DFT results

PBEsol gives Li₈VO₆ (lithium vanadium oxide) in R3̄ a ΔE_f of -2.05 eV atom⁻¹.

LDA gives Cd₃SeTe₂ in C2/m a ΔE_f of -0.31 eV atom⁻¹.